Calculations on the Sn(100)/LiNbO₃(112̄0) interface with r2SCAN+rVV10 with HSE06 band edges yield a ΦBn of 0.613 eV.
With r2SCAN+rVV10, we obtain for a film of hexagonal Ru(0001) on rhombohedral Bi₂Se₃(0001) (remark: this method failed a lab check: work of separation) a work of separation of 1.52 J/m².
Calculations on P21/m NbSe3(001) on F-43m AlSb(110) with r2SCAN+rVV10 (remark: this method failed a lab check: work of separation) yield a work of separation of 0.503 J/m².
Calculations on a film of cubic V₃Sn(110) on monoclinic CuAl(112̄) with r2SCAN+rVV10 yield a work of separation of 4.41 J/m², a shortest film–substrate distance of 2.53 Å and a work function of V₃Sn minus that of CuAl of -0.498 eV.
Calculations on a film of tetragonal Ba₂PbO₄(001) on cubic AlAs(110) with r2SCAN+rVV10 yield a work of separation of 0.953 J/m², a shortest film–substrate distance of 1.71 Å and an interface dipole (ID) of -2.96 eV.
Calculations on amorphous Nb0.8Sc0.2O2.3 on 4H-SiC with r2SCAN with hybrid band edges (remark: a learned potential made the glass; this method failed a lab check: barrier for electrons) yield a conduction band offset (CBO, Nb₀.₈Sc₀.₂O₂.₃ relative to 4H-SiC) of -0.184 eV.
With r2SCAN+rVV10, we obtain for a film of orthorhombic Sr₃P₄(100) on cubic Ge(100), fit 2 a shortest film–substrate distance of 2.38 Å and an interface dipole (ID) of -0.186 eV.
Calculations on the Bi(011̄2)–ML MoSi₂N₄ interface with r2SCAN+rVV10 with HSE06 band edges (remark: this method failed a lab check: a barrier's change between two contacts, against spectra) yield a ΦBn of 0.396 eV and a ΦBp of 1.98 eV.
With r2SCAN+rVV10 with HSE06 band edges, we obtain for P63/mmc MoSe2(0001) on P-3m1 BaMg2Bi2(0001), fit 2 a valence-band edge of MoSe₂ above that of BaMg₂Bi₂ of -1.42 eV and a conduction-band edge of MoSe₂ above that of BaMg₂Bi₂ of -0.585 eV.
With r2SCAN+rVV10 with HSE06 band edges, we obtain for the Bi₂Te₃/GaS vdW heterojunction (remark: this method failed a lab check: barrier for holes) a valence-band edge of GaS above that of Bi₂Te₃ of -1.21 eV.
Calculations on InAl₂P₃ (Imm2) with derived from HSE06 and from an estimate of the branch point (r2SCAN+rVV10) yield a shifted CNL position E_CNL − EC of -1.261 eV.
With r2SCAN+rVV10, we obtain for a film of β′-NbRu(101) on cubic RuAl(100) a work of separation of 5.69 J/m², a shortest film–substrate distance of 2.47 Å and a work function of NbRu minus that of RuAl of 0.136 eV.
Calculations on a film of orthorhombic V₂MoO₈(010) on rhombohedral Al₂O₃(0001) with r2SCAN+rVV10 with HSE06 band edges yield a valence-band edge of V₂MoO₈ above that of Al₂O₃ of -0.739 eV and a conduction-band edge of V₂MoO₈ above that of Al₂O₃ of -6.99 eV.
Calculations on the Mo₀.₂₅W₀.₇₅Se₂/ZrSSe vdW heterojunction with r2SCAN+rVV10 with HSE06 band edges (remark: this method failed a lab check: barrier for holes) yield a valence-band edge of ZrSSe above that of Mo₀.₂₅W₀.₇₅Se₂ of -0.923 eV.
Calculations on AlOF (Pmmn) with r2SCAN yield a mass per unit volume of 3.39 g/cm^3, a signed distance to the hull of all other phases (positive above) of 66 meV atom⁻¹ and an E_coh per atom of 5.93 eV/atom.
Calculations on R-3c Fe2O3(0001) on P6322 BaAl2O4(0001) with r2SCAN+rVV10 with HSE06 band edges yield a valence-band edge of Fe₂O₃ above that of BaAl₂O₄ of 0.951 eV and a conduction-band edge of Fe₂O₃ above that of BaAl₂O₄ of -1.24 eV.